Simulation summary

Formula & Case & Functional & Remark & Isotropic hf interaction constant a of ⁶⁹Ga [MHz] & Axial hyperfine coupling constant b of ⁶⁹Ga (with A∥ = a + 2b) [MHz] \\
\hline
GaN & hydrogen at an interstitial site paired with interstitial nitrogen, charge +1, spin 1/2, about C1 symmetry, nucleus: Ga with 4 N at 1.90 to 1.94 Å, 1.92 Å from the atom with the most spin & r2SCAN on HSE06 geometries & the isotropic part lacks core polarization; in a test radical the isotropic part was over 25% off the all-electron value & -61.5 & -2.12 \\